formula & symmetry & theory & remark & net magnetic moment μ [μB/atom] \\
\hline
Pt9Fe2Mn & #123 & HSE03 & not the ground state & 1.3 \\